Simulation summary

Within r2SCAN with HSE06 band edges, sulfur incorporated on the oxygen sublattice in corundum-type gallium oxide (best-case growth conditions for incorporation, μ_S = 0 eV and μ_O = -2.1 eV with the elemental standard states as zero) (remark: an unsure finite-size correction; not checked against measurements) is found to have a defect formation energy at the valence band maximum (q = +4) of -4.85 eV. An O atom (bonded to 3 In and 1 Zn; 2.30 Å from the defect) at two interstitial H from a split H2 (charge 0; as one H on metal and a hydroxyl; the metals nearest to either H are Zn at 1.7 Å, Zn at 2.0 Å, In at 2.5 Å, In at 2.6 Å and In at 2.6 Å) in amorphous In-Ga-Zn-O (In:Ga:Zn = 5:1:3) was studied in HSE06 on r2SCAN geometries (remark: such values missed their lab check; a learned potential made the glass), where its ¹⁷O QCC (C_Q) equals 3.13 MHz. initially bare Ru(0001), after adsorbing 1.3 I per nm² (0.76 nm² cell) was studied in r2SCAN+rVV10, where its mean q_Bader of added I (fcc hollow, bonded to 3 Ru) equals -0.20 e and its mean iodine–ruthenium bond length for added iodine bound to 3 ruthenium atoms in a face-centered cubic hollow site equals 2.722 angstrom. A nitrogen monovacancy paired with zinc incorporated on the aluminum sublattice in aluminum nitride (charge +1, spin 1/2, about Cs symmetry, nucleus: Zn with 3 N at 1.95 to 1.97 Å, part of the defect, 3.38 Å from the atom with the most spin) was studied in HSE06 (remark: the isotropic part lacks core polarization), where its isotropic hyperfine coupling constant of ⁶⁷Zn equals 0.36 MHz and its ⁶⁷Zn anisotropic hyperfine constant b (A∥ = a + 2b) equals 4.85 MHz. the gas-phase ion-pair formation e⁻ + Co(iPr-amd)2 → Co(iPr-amd)⁺ + iPr-amd⁻ + e⁻ (iPr-amd: N,N'-diisopropylacetamidinato) was studied in B2GP-PLYP-D3(BJ)//ωB97X-D3(BJ) (remark: not checked against measurements), where its thermochemical reaction threshold ΔE(0 K) equals 8.26 eV. Carbon incorporated on the boron sublattice paired with beryllium incorporated on the boron sublattice in hexagonal boron nitride (at the measured lattice, charge -1, spin 1/2, about Cs symmetry, nucleus: B with 3 N at 1.44 to 1.45 Å, 2.47 Å from the atom with the most spin) was studied in HSE06 (remark: in a test radical the isotropic part was over 25% off the all-electron value), where its isotropic component of the boron-11 hyperfine interaction equals 2.96 MHz and its axial part b of the boron-11 hyperfine tensor (where A∥ = a + 2b) equals 2.34 MHz. Within r2SCAN+rVV10, the band of the torsion of OH bonded to Mo (one mode per cell) at the reacting site before the step O-MoCl3(OH)* + H2O → O-MoCl2(OH)2* + HCl (earlier: MoCl5 binds at O-H and loses Cl as HCl, then H2O replaces the grafted group's Cl with OH, releasing HCl) on (101) surface of α-cristobalite SiO2 with 4.9 Q³ silanols/nm² (1.6 nm² surface cell) (remark: not checked against measurements; less sure, as it couples to atoms that were held) is found to have a surface-normal component of the infrared intensity per cell of 53 km/mol. SiH on Si-terminated Mo3Si(110) with 17.7 F atoms per nm² preadsorbed (supercell area of 1.35 nm²) was studied in rev-vdW-DF2 (remark: this method missed its lab check on clean surfaces; the surface itself rearranges; the layer rearranges into a higher form than its reference, and a lower one may exist; an adsorbed state may be short-lived), where its formation energy referenced to gas-phase SiH4 and H2 equals 1.76 eV and its change in adsorption energy relative to the clean surface (positive = weaker binding) equals 2.44 eV. Within HSE06, an oxygen monovacancy paired with niobium incorporated on the zirconium sublattice in monoclinic zirconia (charge -2, spin 1/2, on the O site with 4 Zr at a mean 2.21 Å, about C1 symmetry, nucleus: Nb with 6 O at 2.07 to 2.36 Å, part of the defect and with the most spin) is found to have a Voronoi spin population of the atom of 0.886 electrons, a s-orbital spin population in the atom's PAW sphere of 0.007 electrons, a p-orbital spin population in the atom's PAW sphere of 0.008 electrons and a d-projected spin magnetization within the atom's PAW sphere of 0.797 electrons. Within rev-vdW-DF2//r2SCAN+rVV10, H2 on clean GaN(10-10) (molecular adsorption, coverage 1.01 nm⁻²) (remark: not checked against measurements; at best metastable, as a reacted form is lower in r2SCAN+rVV10) is found to have a binding energy to the surface (negative if bound) of -0.13 eV. An O atom (bonded to 1 In and 2 Zn; 3.35 Å from the defect) at an O vacancy (charge 0; the missing O was bonded to 3 In; nearest metals In at 1.9 Å, In at 2.0 Å, In at 2.6 Å, Ga at 2.7 Å and Ga at 3.2 Å) in amorphous In-Ga-Zn-O (In:Ga:Zn = 2:1:3) was studied in HSE06 on r2SCAN geometries (remark: such values missed their lab check; a learned potential made the glass), where its ¹⁷O QCC (C_Q) equals 4.12 MHz. N on O's site next to Sr on Hf's site in HfZrO4 [Pc] (polar orthorhombic phase, Hf and Zr in alternate (001) planes, charge -1, at a 4-fold site of O, C1 symmetry, atom: the defect's N, with 1 O, 2 Zr, 1 Hf and 1 Sr as neighbours) was studied in r²SCAN, where its highest single-atom vibrational wavenumber with all other atoms frozen equals 706 cm^-1, its middle principal Einstein frequency of the atom with the rest of the lattice held fixed equals 617 cm^-1 and its lowest principal Einstein frequency of the atom with the rest of the lattice held fixed equals 438 cm^-1. Within PBEsol on r2SCAN geometries, Mg on Zr's site in ZrB2 [P6/mmm] (rich limits set by the pure elements or spontaneous vacancies, ignoring other compounds) (remark: not checked against measurements; may not be converged with the cell's size) is found to have a heat of solution of bulk magnesium at the Zr-rich limit of 2.95 eV and a heat of solution of bulk magnesium at the B-rich limit of -0.29 eV. Within rev-vdW-DF2, an ordered monolayer of the amine C4H11N (R-NH2 → RNH2*, R = butyl) on clean MgO(100) (coverage 3.79 molecules nm⁻², 1 per surface cell) (remark: not checked against measurements) is found to have an average reaction energy per adsorbate (uncoated surface and gas as reference, negative = favourable) of -0.81 eV and a SAM formation energy per area vs the unfunctionalized surface and gas-phase precursor (favorable when negative) of -3.1 eV/nm². RhF6 on Al/Rh-terminated RhAl(110) with 15.8 preadsorbed Rh atoms per nm² (supercell area of 1.01 nm²) was studied in rev-vdW-DF2 (remark: this method missed its lab check on clean surfaces; the surface itself rearranges; the program warned about an electronic state), where its ΔE_ads (negative for stable adsorption) equals -4.22 eV. Aluminum on the arsenic site in aluminum arsenide (net magnetization 2 μB (q = 0), 1 μB (q = -1)) was studied in HSE06 (remark: from an extrapolated curve; such barriers missed their lab check, and real ones can be far lower), where its classical electron capture barrier at charge 0 from the configuration coordinate diagram equals 0.39 eV and its classical thermal barrier for hole capture from the 1D configuration-coordinate model, starting charge state -1 equals 0.58 eV. Within PBE0-D3(BJ)/SMD//B3LYP-D4 with no outer waters, the aqueous conversion of [Ce(C2O4)3(H2O)2]³⁻ (distorted dodecahedral, doublet, ligand bound by 6 carboxyl O) to [Ce(C2O4)3(H2O)3]³⁻ (capped square antiprismatic, doublet, ligand bound by 6 carboxyl O) (balanced by liquid water; ligand, in any protonation state: oxalate) (remark: not checked against measurements) is found to have a change in standard Gibbs free energy at 25 °C of 20.9 kJ mol⁻¹. Within one-shot HSE06 on r2SCAN+rVV10 orbitals and geometries, a slab model of the tetragonal HfO2 (001) surface (P42/nmc, free-standing, 8 cation layers) (indices w.r.t. 3.6×3.6×5.2 Å cell, O swapped for 2 F on both sides, 2× per side per 25 Å²) (remark: not checked against measurements; it may have no barrier to the lower form; only metastable) is found to have a surface energy γ (mean of both faces, relative to the crystal and free HF and H2O at 0 K) of -0.8 J/m^2, an E_rel w.r.t. bulk monoclinic P21/c, HF(g) and H2O(g) at 0 K of 4.1 meV per cation, a reaction energy relative to the bare film per O replaced by 2 F, consuming HF and releasing H2O (negative if favorable) of -1.665 eV and an ionisation energy change ΔIE from the bare film (bulk band-edge reference, two-face average) of 0.43 eV. Within r²SCAN, rhodium diffusion via vacancies in titanium monosilicide [Pnma, No. 62] (Si-site substitution plus Si vacancy, b < c < a cell convention) (remark: this method missed its lab check; an upper bound) is found to have an extrinsic diffusion activation energy (fixed vacancy concentration) of 1.93 eV. The etch step Cl(g) → Cl (on its neighbour Si), with the surface's Si-Si parted (the first reaction of Cl• near the C-Si back bond of (*Si)2CCl2; once the site has reacted with 1 Cl2; C in place of the reacting Si atom) on Si(100)-(2×1):Cl with one Cl on each dimer atom (1.18 nm² supercell) was studied in r2SCAN+rVV10 (remark: this method missed its lab check on barriers; a lower path may exist; another bond may react more easily; includes the strain of a crowded layer; its electronic state is in doubt; semilocal DFT tends to lower or remove radicals' barriers; the etchant has already bound at the start; the path was followed in a higher electronic state; the saddle covers only part of the step; the saddle may be that of another motion), where its energy barrier for the back reaction equals 1.40 eV. A germanium monovacancy paired with a germanium monovacancy in zinc-blende SiGe (ordered alloy, total magnetic moment 0 μB for q = 0 and 1 μB for q = -1) was studied in HISS (remark: the same atoms are lower as another defect; the spin is unsure; may be a broken-symmetry spin state; this method missed its lab check), where its E(0/−) - E_VBM equals 0.65 eV and its E_CBM - E(0/−) equals 0.70 eV. An In atom (bonded to 5 O and 1 H; to 6 O without the defect; 1.93 Å from the defect) at an O vacancy holding two H (charge 0; as two H on metals; the missing O was bonded to 4 In; nearest metals In at 2.2 Å, In at 2.2 Å, In at 2.2 Å, In at 2.4 Å and In at 3.7 Å) in a-InGaO (In:Ga = 3:1) was studied in LAK on r2SCAN geometries (remark: such values missed their lab check, which had only other elements; a learned potential made the glass), where its ¹¹⁵In quadrupolar coupling constant C_Q equals 126 MHz. the gas-phase oxidative addition Ir(EtCp)(CO) + NH3 → IrH(EtCp)(NH2)(CO) was studied in ωB97X-D3(BJ), where its net charge on the Ir atom in reactant 1 by Hirshfeld partitioning equals 0.02 e, its separation between the N and H atoms of the second reactant's reacting bond equals 1.01 angstrom, its N-H Mayer BO (reacting bond, reactant 2) equals 1.00 and its charge on the nitrogen centre in the second reactant by Hirshfeld partitioning equals -0.33 e. An O atom (bonded to 3 In and 1 Zn; 2.66 Å from the defect) at an O vacancy (charge +2; the missing O was bonded to 3 In; nearest metals In at 2.2 Å, In at 2.4 Å, In at 2.7 Å, Zn at 2.9 Å and In at 3.4 Å) in a-InZnO (In:Zn = 5:1) was studied in LAK on r2SCAN geometries (remark: such values missed their lab check; a learned potential made the glass), where its ¹⁷O QCC (C_Q) equals -0.71 MHz.